Formula; Space group; Case; Method; Mean separation of the defect's boron atom from 3 neighbouring carbon atoms [angstrom]; Length of the defect's F-Si bond [angstrom]; net integrated spin magnetization [Bohr magnetons]
4H-SiC; P63mc; B on Si's site next to F on C's site, 4H polytype, charge 0, Cs symmetry; r²SCAN; 1.649; 1.635; 0